| Compound | Symmetry | System | Functional | Remark | Result |
|---|---|---|---|---|---|
| Zr2Ge(10-10) surface | P-62m | 6.4 Å film | DFT-LDA | - | work function Φ 4.00 eV |
| TiSc4O4Se4(100) surface | C2/m | 13.1 Å film | HSE06 hybrid DFT | doubtful: it includes the strain energy of another functional's geometry | surface formation energy 0.87 J/m² |
| Sn2RhLa6(10-10) surface | P-62m | 7.3 Å film | r²SCAN+D3(BJ)-ATM+SOC | doubtful: it includes the strain energy of another functional's geometry | surface formation energy 1.01 J/m² |
| Np3Se4 | I-43d | point defect Va_Np⁰, 28-atom cell, Np-rich | BEEF-vdW | doubtful: it includes the strain energy of another functional's geometry | formation enthalpy 1.39 eV |
| Pt2NiGe4 | R-3m | (11-20) surface, 7.8 Å film | r2SCAN meta-GGA | - | surface formation energy 1.05 J/m² |
| FeSr2BaO5 | Immm | - | DFT (PBEsol) | doubtful | lowest Γ-point phonon frequency excluding acoustic modes (imaginary reported as negative) 70.42 cm^-1 |
| Sn2TaS3Te2Se | Cm | - | DFT-LDA | doubtful: it includes the strain energy of another functional's geometry | energy relative to the composition-weighted average of TaSn2S3Se3 and TaSn2S3Te3 in their Cm forms -8.007 meV/atom |
| W2SSeTe2 | P3m1 | point defect Va_W⁰ (next to 3 S and 3 Se), 24-atom cell | r²SCAN+rVV10 | - | mean outward displacement of first-shell atoms from the defect site 0.053 Å; maximum change in position of a host atom 0.144 Å |